DFT results

amorphous indium gallium zinc oxide with an atomic ratio of In:Ga:Zn = 1:1:2, O atom (bonded to 4 Zn; 3.64 Å from the defect) at an O vacancy holding one H (charge -1; as H on metal; the missing O was bonded to 1 In, 1 Ga and 2 Zn; nearest metals In at 1.6 Å, Ga at 1.6 Å, Zn at 2.5 Å, Ga at 2.9 Å and Zn at 2.9 Å) by r2SCAN meta-GGA (remark: such values missed their lab check; a learned potential made the glass; metals trap two of the electrons, and in HSE06 such forms are almost never as stable as charge +1) => ¹⁷O quadrupolar coupling constant C_Q 3.12 MHz, EFG asymmetry parameter η 0.72
GaP (F-43m) with Cd on 6.25% of the Ga sites (1.5×10²¹ cm⁻³), periodic array of neutral dopants, at the undoped r2SCAN lattice, no spin-orbit coupling by HSE06 on r2SCAN geometries (remark: not checked against measurements) => no. of itinerant holes per dopant atom 1, calculated undoped band-gap energy E_g0 2.263 eV
amorphous indium gallium zinc oxide with an atomic ratio of In:Ga:Zn = 3:2:1, O atom (bonded to 2 In and 1 Ga; 1.74 Å from the defect) at interstitial H (charge +1; as a hydroxyl; nearest metals Zn at 2.4 Å, Ga at 2.5 Å, Zn at 2.5 Å, In at 2.9 Å and In at 3.1 Å) by HSE06 on r2SCAN geometries (remark: such values missed their lab check; a learned potential made the glass; the sign means little, as η is near 1) => ¹⁷O quadrupolar coupling constant C_Q 5.26 MHz
SiH3SiH2SiH2 adsorbed on Si-terminated CoSi2(111) precovered with 2.7 Me-amd per nm², 1.49 nm² cell, Me-amd: N,N'-dimethylacetamidinate by RPBE//rev-vdW-DF2 (remark: the same calculation in rev-vdW-DF2 missed its lab check on clean surfaces; a pose with a barely broken bond is lower; an adsorbed state may be short-lived; the layer has a lower arrangement that the search missed; the clean surface was searched harder than the layer; the clean surface's cell may differ in width) => adsorption energy relative to that on the clean surface (positive = destabilized) 0.56 eV
ordered Hf0.5Zr0.5O2 (space group P-1), point defect Pt_Hf, ordered alloy, elemental reference states for all atomic chemical potentials by r2SCAN with HSE06 band edges (remark: not checked against measurements) => ΔH_f (E_F = E_VBM + E_g/2) 10.64 eV, energetically most favorable charge state, Fermi level halfway between VBM and CBM 0.00 e
PZT 50/50 (space group R3m), point defect Ir_Pb, substitutional site 3a, coordination number 9 with O ligands, mean bond length at the site 2.77 Å by DD-RSH-CAM (remark: a lower state may be missing; spin-orbit coupling matters here, and is left out; less sure for a partly filled d or f shell) => (1−/0) thermodynamic transition level above the valence band edge 2.20 eV, (1−/0) thermodynamic transition level below the conduction band edge 2.22 eV
amorphous indium gallium zinc oxide with an atomic ratio of In:Ga:Zn = 5:1:6, metal with a share of the trapped electrons at interstitial H (charge -1; with two electrons trapped on metals) by HSE06 on r2SCAN geometries (remark: such values missed their lab check; a learned potential made the glass; most sites may ionize in a larger cell; some sites aren't minima in HSE06; most sites include a lasting rearrangement of the glass; most sites are probably less stable than at charge +1) => magnitude of the ⁶⁷Zn quadrupole coupling constant C_Q, averaged over 12 sites where the metal is Zn 17.9 MHz, smallest absolute ⁶⁷Zn quadrupole coupling constant C_Q among 12 sites occupied by Zn 10.4 MHz, maximum absolute nuclear quadrupole coupling constant C_Q of zinc-67 among 12 sites where that atom is zinc 24.2 MHz, site-to-site variation in the absolute ⁶⁷Zn quadrupole coupling constant C_Q (1σ, 12 zinc sites) 4.5 MHz
V_O + H near the interface of o-HfO2(100) on amorphous SiO2, orthorhombic HfO2 side, distance to interface 1 = 0.7 Å by HSE06 hybrid DFT (remark: one site in one model; the defect moves or rebonds away from this site; the passivant doesn't stay bonded at the defect; its depth differs with its charge; not checked against measurements) => binding energy (positive if bound) relative to interstitial H 6.1 Å into the orthorhombic HfO2 (Fermi level at the VBM of orthorhombic HfO2) 0.57 eV, binding energy (positive if bound) relative to interstitial H 6.1 Å into the orthorhombic HfO2 (Fermi level at mid-gap of orthorhombic HfO2) 0.57 eV
ZrO2 (polar orthorhombic, No. 29) doped with Gd on 12.5% of cation sites and F on 6.25% of anion sites, 0 GPa, one Zr28Gd4O60F4 quasirandom supercell, spatially uniform +P to −P switching, tetragonal pathway by DFT-LDA (remark: not checked against measurements; the tetragonal structure is distorted) => transition-state energy for polarization switching, relative to the initial polar state 58.2 meV per formula unit, energy difference between the reversed and initial states at fixed dopant positions 20.6 meV per formula unit, spontaneous polarization P_s (half the switched charge along c) 48.8 μC/cm²
chlorinated α-Al2O3 (0001), terminal Cl at 5.1 nm⁻², bridging OH at 5.1 nm⁻², C atom (in C4H10AlO; bonded to 3 H and C; 0.6 Å above the adsorbate-free surface's top heavy atom) of the adsorbed product of the step O-H* + AlMe2(OiPr) → O-AlMe(OiPr)* + CH4, surface concentration Γ = 0.73 nm⁻² by r2SCAN on r2SCAN+rVV10 geometries (remark: the product may have lower forms) => ground-state Bader charge of C -0.01 e, atoms-in-molecules (AIM) charge on C with the core vacancy present and its charge counted -1.13 e, number of electrons gained by the adsorbate on core-hole formation from Bader analysis, which overestimates the charge transfer 0.12
cubic diamond (carbon), nearest-neighbor Be_C–V_C pair, charge -3, spin 1/2, about Cs symmetry, nucleus: C with 4 C at 1.49 to 1.55 Å, 1.49 Å from the atom with the most spin, mean of 2 alike by DD-PBE0 on HSE06 geometries => A_iso(¹³C) -10.4 MHz, anisotropic ¹³C HFC A_aniso (A∥ = A_iso + 2A_aniso) 0.80 MHz, Voronoi atomic spin population ρ -0.003 electrons
zinc selenide, nearest-neighbor Cl_Se–H_i pair, charge 0, C2v symmetry, local vibrational mode: the highest of 4, an asymmetric Zn-H-Zn stretch by RPBE at r2SCAN's lattice (remark: rough, as the stretch pulls hard on its neighbours) => harmonic mode frequency ω (64-site supercell, Brillouin zone sampled at one point) 1608 cm^-1
H-terminated Si(001)-(2×1) under +1.5% biaxial strain, neutral Pb atom on Si's site, periodic surface cell, 2.44 nm² by RPBE//r2SCAN+rVV10 (remark: r2SCAN+rVV10 missed its lab check) => ΔE_seg (L9 → L1, surface layer), <0 favourable -0.13 eV, segregation energy from layer 9 to layer 2, negative if favorable -0.27 eV, E_seg, 9th → 3rd layer, between dimer rows (negative if favorable) -0.36 eV, E_seg, 9th → 3rd layer, under a dimer row (negative if favorable) 0.11 eV, energy of the atom in the fourth layer between the dimer rows relative to the ninth layer -0.26 eV, E_seg, 9th → 4th layer, under a dimer row (negative if favorable) 0.19 eV
an extra F atom in amorphous WSi2, in one cell, at the most stable site, with nearby atoms Si 1.65, Si 2.71, Si 2.72 Å away, without zero-point energy by r2SCAN meta-GGA (remark: not checked against measurements; a most stable site has a host atom moved to another place, and a lower one may have been missed; a learned potential made the glass) => absorption energy per atom at the most stable site relative to F2 gas -3.45 eV
Ge(100)-(2×1), with one H on each dimer atom, after adsorbing 4.7 HCl per nm², removal of one surface atom as GeCl4(g), 1.28 nm² cell by r2SCAN+rVV10 (remark: not checked against measurements; a rebuilt layer, which a real surface needn't reach; an upper bound) => minimum removal energy over the sites sampled, any ligands coming from the surface 2.71 eV
silicon, nearest-neighbor Sn_Si–Te_Si pair, charge +1, spin 1/2, about C3v symmetry, nucleus: Si with 4 Si at 2.35 to 2.36 Å, 5.74 Å from the atom with the most spin, mean of 3 alike by HSE06 hybrid DFT (remark: probably depends on the cell's size; the isotropic part lacks core polarization) => ²⁹Si a_iso -18.1 MHz, ²⁹Si anisotropic hyperfine parameter b (with A∥ = a + 2b) -0.23 MHz
amorphous In-Ga-Zn oxide (In:Ga:Zn = 2:1:3), O atom (neighbours Zn at 1.96 Å (which has 4 O), In at 2.09 Å (5 O), In at 2.13 Å (6 O), In at 2.40 Å (6 O)), defect-free, quenched sample 6, 1 eV broadening, energy scale calibrated to ZnO's measured peak by r2SCAN with a full core hole (remark: such values missed their lab check; a learned potential made the glass) => rising-edge energy at 0.25 Mb in the O K-edge absorption spectrum 531.71 eV, normalized first moment of the O K-edge XAS spectrum over 528–548 eV 538.43 eV, location of the 1st of 2 maxima in the O K-edge absorption cross-section 533.1 eV, absorption peak position E_peak at the O K edge (peak 2 of 2) 536.2 eV
Cu (space group Fm-3m), ordered alloy with Mo on 1 of 16 Cu sites, neutral Cu15Mo cell of symmetry Im-3m, in tension along [110], other stresses relaxed by r2SCAN meta-GGA (remark: run without spin, though a magnetic state lies lower at the highest stress) => true tensile stress at 1% strain 1.30 GPa, true tensile stress at 2.5% strain 2.89 GPa, true tensile stress at 5% strain 4.38 GPa, true tensile stress at 6.2% strain 4.66 GPa, true tensile stress at 6.9% strain 4.70 GPa, true tensile stress at 7.5% strain 4.67 GPa
Si2H6(a) → SiH3SiH2(a) + H(a) on the Ru(0001) surface with a preadsorbed chlorine density of 5.9 atoms/nm², cell cross-section 1.02 nm^2 by RPBE//rev-vdW-DF2 (remark: an adsorbate has partly split; it may split as it lands) => activation energy from the adsorbed reactant 0.06 eV
zinc-blende ZnS (space group F-43m), Ag on Zn's site next to Na on Zn's site, in its lowest form at each charge by r2SCAN meta-GGA (remark: not checked against measurements) => relaxation volume ΔV_rel of the 0 charge state 20.6 Å³, (dE_f/dε_∥)_min over orientations, (001) biaxial strain, tension positive, q = 0 -122 meV/%, (dE_f/dε_∥)_max over orientations, (001) biaxial strain, tension positive, q = 0 2 meV/%, dE_f/dε for uniaxial stress ∥ [110] (ε > 0 in tension, q = 0, min. over orientations) -76 meV/%, strain derivative of the defect formation energy for uniaxial stress along [110] (tensile strain positive), charge state 0, maximum over defect orientations 44 meV/%
InGaZnO4 (R3m) with La on 11.1% of the In sites (1.4×10²¹ cm⁻³), crystal with Ga and Zn in separate layers, periodic array of neutral dopants, at the undoped r2SCAN lattice, no spin-orbit coupling by LAK on r2SCAN geometries (remark: the same calculation in HSE06 missed its lab check) => calculated E_g(doped) − E_g(undoped), taken between host-like band edges 0.161 eV
zinc-blende GaAs (space group F-43m), S on As's site next to a vacancy of As, net spin 0 μB at charge 0 and 1 μB at charge -1 by DD-r2SCAN (remark: the same atoms are lower as another defect; it has rearranged away from the named sites) => offset ΔQ of the potential energy curve minima for charge states 0 and -1 17.17 amu^½ Å, largest atomic displacement between the 0 and -1 charge states 1.75 Å
Si–Ge bond scission in aqueous SiH(OH)2-GeH3, a molecular model of SiGe, by H2O with the aid of NH3, 3 extra explicit H2O, [etchant] = 1 M, associative pathway by ωB97M-V/SMD//B3LYP-D4 (remark: this method missed its lab check) => relative electronic energy of the pre-reactive complex (separated reactants set to zero) -47.4 kJ mol⁻¹, E_elec rel. to isolated reactants (TS1, Si-O formation/H transfer) -9.7 kJ mol⁻¹, E_el(INT1, adduct) − E_el(separated reactants) -35.7 kJ mol⁻¹, ΔE(TS2, Si–Ge cleavage) relative to separated reactants -30.2 kJ mol⁻¹, electronic energy of the post-cleavage intermediate Int2 (new ligand on the central atom) relative to the separated-reactant asymptote -76.3 kJ mol⁻¹, electronic energy of the hydrogen-transfer transition state (TS3) referenced to the infinitely separated reactants -44.4 kJ mol⁻¹
silver (space group Fm-3m), Nb solute substituting for Ag at the edge dislocation with Burgers vector 1/2⟨110⟩, slip vector 1/2⟨110⟩ on (111), line sense along ⟨112⟩, one defect per 9.9 Å of dislocation length by RPBE on PBEsol geometries (remark: the same calculation in r2SCAN missed its lab check; only the best place tried, as it's hardly bound or is repelled) => E_b to the dislocation, positive if attractive -0.03 eV